Simulation summary

formula, space group, case, theory, remark, result
Zr2Ti2Mo3N7, R3m, -, GGA-PBEsol, -, mass density 7.706 g/cm3; average nearest-neighbor distance 2.145 Å; lattice parameter a 3.068 Å; lattice parameter c 52.66 Å; mean distance d_avg of the 6 nearest atoms from the Mo site 2.166 Å
copper molybdate (CuMoO4), Cmcm, +0.8% [100] uniaxial strain, evGW0@r²SCAN, -, calculated band gap Eg 4.1 eV
In5GaSe6, Cm, -, rev-vdW-DF2, -, volume per atom 29 Å³ per atom
K3Ag2AuAs2, P21/m, -, PET-OMat-S (machine-learned potential), -, isotropic aggregate VS 1.323 km s⁻¹; Debye temperature (elastic) 143.7 K
monoclinic hafnium oxide, -, "(001) biaxial strain, ε = -2.25%", DFT-LDA, doubtful, hole effective mass mh* harmonically averaged over directions 3.123 m_e
Cs2Sr2STe2, C2/m, -, r2SCAN meta-GGA, -, formation energy per atom -1.7 eV/atom
TaNO2F6, C2/m, -, rev-vdW-DF2, -, formation energy per atom -2.2 eV/atom
PtCo4Ni3, Pmm2, -, GGA-PBEsol, -, calculated band gap Eg 0.0 eV